tetragonal Mo4Cr [I4/m, #87], (110) slab, 14.6 Å thick by r2SCAN meta-GGA => specific surface energy 3.3 J m-2
Ti6CN3 [P21/m], (001) surface, 8.3 Å film by SCAN+rVV10 (remark: doubtful: it includes the strain energy of another functional's geometry) => specific surface energy 2.9 J m-2
orthorhombic ZrPtPd2 [Cmcm, #63], (001) slab, 6.9 Å thick by DFT (PBEsol) => specific surface energy 1.8 J m-2
orthorhombic TaW3Mo4 [Immm, #71], (100) slab, 7.9 Å thick by PET-OMat-S (machine-learned potential) => specific surface energy 3.5 J m-2
orthorhombic CaZnSn [Pnma, #62], (001) slab, 11.9 Å thick by HSEsol (remark: doubtful: it includes the strain energy of another functional's geometry) => specific surface energy 0.9 J m-2
monoclinic V5Ru2 [C2/m, #12], (001) slab, 13.1 Å thick by r2SCAN meta-GGA => specific surface energy 3.2 J m-2
orthorhombic TiTa [Cmmm, #65], (100) slab, 9.3 Å thick by PET-OMat-S (machine-learned potential) => specific surface energy 1.8 J m-2
monoclinic CsAuClF2 [C2/m, #12], (100) slab, 9.4 Å thick by WC (remark: doubtful: it includes the strain energy of another functional's geometry) => specific surface energy 0.3 J m-2
tetragonal CsRh2As2 [I4/mmm, #139], (101) slab, 11.5 Å thick by SevenNet-l3i5 (machine-learned potential) => specific surface energy 0.5 J m-2
KHg2AlS4 [I222], (100) surface, 12.8 Å film by DFT (PBEsol) => specific surface energy 0.5 J m-2
Zr2InAl [I-4m2], (100) surface, 10.4 Å film by HSE12s (remark: doubtful: it includes the strain energy of another functional's geometry) => specific surface energy 1.8 J m-2
monoclinic SrCuMnTe3 [P2_1/m, #11], (001) slab, 9.0 Å thick by HISS (remark: doubtful: it includes the strain energy of another functional's geometry) => specific surface energy 0.2 J m-2
orthorhombic Fe7Co [Fmmm, #69], (110) slab, 7.9 Å thick by EAM (force field) => specific surface energy 1.4 J m-2
cubic ScZrRh2 [Fm-3m, #225], (110) slab, 11.4 Å thick by rev-vdW-DF2 (remark: doubtful: it includes the strain energy of another functional's geometry) => specific surface energy 1.7 J m-2
monoclinic NiAgCu2Al6 [Cm, #8], (010) slab, 6.2 Å thick by r2SCAN meta-GGA => specific surface energy 1.2 J m-2
cubic La2IrPd [Fm-3m, #225], (110) slab, 10.1 Å thick by r2SCAN meta-GGA => specific surface energy 0.8 J m-2
orthorhombic MgH2OCl2 [Pnma, #62], (100) slab, 13.2 Å thick by HSE06 hybrid DFT => specific surface energy 0.2 J m-2
Ga4AlAs5 [Cm], (010) surface, 6.0 Å film by MACE-MPA-0 (machine-learned potential) => specific surface energy 0.6 J m-2
tetragonal CoCu2 [I4/mmm, #139], (001) slab, 5.5 Å thick by PET-OMat-S (machine-learned potential) => specific surface energy 1.6 J m-2
HgSb2 [I41/amd], (110) surface, 4.1 Å film by r2SCAN+SOC (remark: doubtful: it includes the strain energy of another functional's geometry) => specific surface energy 0.1 J m-2
monoclinic Y4CTe2 [C2/m, #12], (110) slab, 10.9 Å thick by BEEF-vdW (remark: doubtful: it includes the strain energy of another functional's geometry) => specific surface energy 1.0 J m-2
monoclinic K2VBr6 [C2/m, #12], (001) slab, 17.8 Å thick by HSE06 hybrid DFT => specific surface energy 0.1 J m-2
Y2PdAs2 [P63mc], (10-10) surface, 3.7 Å film by PET-OMat-S (machine-learned potential) => specific surface energy 1.2 J m-2
BaSe2S [P-421m], (100) surface, 7.1 Å film by r2SCAN meta-GGA => specific surface energy 0.4 J m-2